## C$_{30}$H$_{22}$N$_{2}$O$_{2}$S$_{4}$ (P-1, triclinic)
r²SCAN+rVV10 results
energy offset between the first and second valence bands: 0.70 eV

## C$_{6}$H$_{18}$Cl$_{2}$N$_{18}$O$_{4}$Zn (P3, trigonal)
r²SCAN+rVV10 results
energy offset between the first and second valence bands: 0.00 eV

## K4Sn3Se8 (Ccce)
r²SCAN+rVV10 results
energy offset between the first and second valence bands: 0.00 eV

## C$_{6}$H$_{3}$N$_{2}$SBr (P-1, triclinic)
r²SCAN+rVV10 results
energy offset between the first and second valence bands: 0.13 eV

## BiCu$_{2}$AlSe$_{4}$ (I-42m, tetragonal)
r²SCAN+rVV10 results
energy offset between the first and second valence bands: 0.52 eV

## ordered K$_{0.75}$Na$_{0.25}$Br (Cmmm, orthorhombic)
r²SCAN+rVV10 results
energy offset between the first and second valence bands: 0.00 eV

## C10H14O4Pd (P21/c)
r²SCAN+rVV10 results
energy offset between the first and second valence bands: 0.00 eV

## K$_{4}$HBrCl$_{2}$ (P2/m, monoclinic)
r²SCAN+rVV10 results
energy offset between the first and second valence bands: 1.89 eV

## CsRbSiTe$_{2}$Se (C2/m, monoclinic)
r²SCAN+rVV10 results
energy offset between the first and second valence bands: 0.00 eV

## Sr3(BO3)2 (C2/m)
DFT-r2SCAN results
energy offset between the first and second valence bands: 0.23 eV

## Zn$_{2}$P$_{2}$Se$_{6}$ (R-3, rhombohedral)
r²SCAN+rVV10 results
energy offset between the first and second valence bands: 0.39 eV

## C$_{10}$H$_{9}$ClN$_{2}$O$_{4}$ (Pc, monoclinic)
r²SCAN+rVV10 results
energy offset between the first and second valence bands: 0.30 eV

## C12H7Cl4NO2S (P-1)
r²SCAN+rVV10 results
energy offset between the first and second valence bands: 0.00 eV

## CaTeF$_{6}$ (Fm-3m, cubic)
DFT-r2SCAN results
energy offset between the first and second valence bands: 2.67 eV

## Fr2ScInF6 (No. 225)
DFT-r2SCAN results
energy offset between the first and second valence bands: 2.83 eV

## C$_{17}$H$_{17}$N$_{3}$OS (P-1, triclinic)
r²SCAN+rVV10 results
energy offset between the first and second valence bands: 0.03 eV